First-principles data

Q: What does r2SCAN+rVV10 give for Tl2SnAs2Se6 (space group P-3)?
A: The magnitude of the As quadrupole coupling constant is 121 MHz, the highest As NQR frequency is 60.3 MHz, the electric field gradient V_zz at Se is -32.1 ×10²¹ V/m² and the η_Q(Se) is 0.97.

Task: estimate the r2SCAN meta-GGA result for Sr2Pd3AlSi4 (space group P-4m2, No. 115).
Answer: magnitude of the Al quadrupole coupling constant 4.55 MHz and highest Al NQR frequency 1.37 MHz

Q: What does r2SCAN meta-GGA give for NiPdPtCu (space group I-4m2, No. 119)?
A: The magnitude of the Pd quadrupole coupling constant is 44.5 MHz, the highest Pd NQR frequency is 13.3 MHz, the electric field gradient V_zz at Cu is -0.73 ×10²¹ V/m², the η_Q(Cu) is 0.00, the magnitude of the Cu quadrupole coupling constant is 3.87 MHz and the highest Cu NQR frequency is 1.93 MHz.

Q: What does r2SCAN+U give for CuMg(SeO4)2 (space group P21/c, No. 14)?
A: The magnitude of the Mg quadrupole coupling constant is 5.45 MHz, the highest Mg NQR frequency is 1.52 MHz, the electric field gradient V_zz at Se is -3.73 ×10²¹ V/m² and the η_Q(Se) is 0.58.

Task: estimate the r2SCAN meta-GGA result for Ba2Sr3Ge3Si4 (space group P-62m).
Answer: magnitude of the Sr quadrupole coupling constant 6.92 MHz, highest Sr NQR frequency 1.15 MHz, electric field gradient V_zz at Ge -10.8 ×10²¹ V/m², η_Q(Ge) 0.85, magnitude of the Ge quadrupole coupling constant 51.3 MHz and highest Ge NQR frequency 8.03 MHz

Q: What does r2SCAN meta-GGA give for o-MAX ScMo2AlC2?
A: The magnitude of the Mo quadrupole coupling constant is 0.278 MHz, the highest Mo NQR frequency is 0.083 MHz, the electric field gradient V_zz at Al is -3.77 ×10²¹ V/m², the η_Q(Al) is 0.00, the magnitude of the Al quadrupole coupling constant is 13.4 MHz and the highest Al NQR frequency is 4.01 MHz.

Task: estimate the r2SCAN+rVV10 result for Tl2Y2HfSe6 (space group C2/m).
Answer: magnitude of the Hf quadrupole coupling constant 227 MHz and highest Hf NQR frequency 47.4 MHz

Task: estimate the r2SCAN meta-GGA result for MnCoB2 (space group Pmn21).
Answer: magnitude of the Co quadrupole coupling constant 30.8 MHz and highest Co NQR frequency 6.45 MHz

Q: What does r2SCAN meta-GGA give for Zr2VPdN (space group P4/mmm)?
A: The magnitude of the V quadrupole coupling constant is 14.0 MHz, the highest V NQR frequency is 3.00 MHz, the electric field gradient V_zz at N is -0.89 ×10²¹ V/m², the η_Q(N) is 0.00, the magnitude of the N quadrupole coupling constant is 0.442 MHz and the highest N NQR frequency is 0.331 MHz.

Q: What does r2SCAN meta-GGA give for RbVO2(SO4) (space group P212121, No. 19)?
A: The magnitude of the V quadrupole coupling constant is 4.89 MHz, the highest V NQR frequency is 1.01 MHz, the electric field gradient V_zz at S is -3.63 ×10²¹ V/m², the η_Q(S) is 0.95, the magnitude of the S quadrupole coupling constant is 6.09 MHz and the highest S NQR frequency is 3.47 MHz.

Task: estimate the r2SCAN+rVV10 result for K2ThGeTe4 (space group P2/m, No. 10).
Answer: magnitude of the Ge quadrupole coupling constant 13.2 MHz and highest Ge NQR frequency 2.19 MHz

Task: estimate the r2SCAN+rVV10 result for Cs4GeBr6 (space group R-3c).
Answer: magnitude of the Br quadrupole coupling constant 111 MHz and highest Br NQR frequency 55.7 MHz

Q: What does r2SCAN meta-GGA give for Sr2HfZrAs4 (space group P2/m)?
A: The magnitude of the Zr quadrupole coupling constant is 7.60 MHz and the highest Zr NQR frequency is 2.27 MHz.

Q: What does r2SCAN meta-GGA give for Sc4Ru2PdIn (space group R-3m, No. 166)?
A: The magnitude of the Pd quadrupole coupling constant is 25.3 MHz, the highest Pd NQR frequency is 7.59 MHz, the electric field gradient V_zz at In is -1.31 ×10²¹ V/m², the η_Q(In) is 0.00, the magnitude of the In quadrupole coupling constant is 24.4 MHz and the highest In NQR frequency is 4.07 MHz.

Task: estimate the r2SCAN meta-GGA result for Nb2GeB (space group P63/mmc, No. 194).
Answer: magnitude of the Ge quadrupole coupling constant 67.7 MHz, highest Ge NQR frequency 11.3 MHz, electric field gradient V_zz at B -0.13 ×10²¹ V/m², η_Q(B) 0.00, magnitude of the B quadrupole coupling constant 0.126 MHz and highest B NQR frequency 0.063 MHz

Task: estimate the r2SCAN meta-GGA result for TlUSbO6 (space group Imma, No. 74).
Answer: magnitude of the Sb quadrupole coupling constant 32.6 MHz and highest Sb NQR frequency 8.94 MHz

Task: estimate the r2SCAN meta-GGA result for Ca2Al3Ge (space group R-3m, No. 166).
Answer: magnitude of the Al quadrupole coupling constant 7.07 MHz, highest Al NQR frequency 2.01 MHz, electric field gradient V_zz at Ge 6.27 ×10²¹ V/m², η_Q(Ge) 0.00, magnitude of the Ge quadrupole coupling constant 29.7 MHz and highest Ge NQR frequency 4.95 MHz

Q: What does r2SCAN meta-GGA give for Sr2Pd2Ga3 (space group C2/m, No. 12)?
A: The magnitude of the Pd quadrupole coupling constant is 141 MHz and the highest Pd NQR frequency is 39.9 MHz.

Q: What does r2SCAN+U give for Sr4Fe2WMoO12 (space group P-1, No. 2)?
A: The magnitude of the Mo quadrupole coupling constant is 5.18 MHz and the highest Mo NQR frequency is 1.51 MHz.

Q: What does r2SCAN meta-GGA give for La2Ir2Al (space group Immm, No. 71)?
A: The magnitude of the Al quadrupole coupling constant is 14.3 MHz and the highest Al NQR frequency is 4.15 MHz.

Task: estimate the r2SCAN+U result for Ba2GdFeO6 (space group Fm-3m).
Answer: magnitude of the O quadrupole coupling constant 6.09 MHz and highest O NQR frequency 1.83 MHz

Q: What does r2SCAN meta-GGA give for Rb2LiNd(BO3)2 (space group Pbcm, No. 57)?
A: The magnitude of the Li quadrupole coupling constant is 0.095 MHz and the highest Li NQR frequency is 0.048 MHz.

Task: estimate the r2SCAN meta-GGA result for Sc3Pd2PtIn3 (space group P-62m, No. 189).
Answer: magnitude of the Pd quadrupole coupling constant 237 MHz, highest Pd NQR frequency 71.1 MHz, electric field gradient V_zz at In 9.06 ×10²¹ V/m², η_Q(In) 0.41, magnitude of the In quadrupole coupling constant 169 MHz and highest In NQR frequency 27.8 MHz

Q: What does r2SCAN meta-GGA give for Sc12Ni6Si (space group Im-3)?
A: The magnitude of the Ni quadrupole coupling constant is 32.8 MHz, the highest Ni NQR frequency is 18.2 MHz and the electric field gradient V_zz at Si is 0.00 ×10²¹ V/m².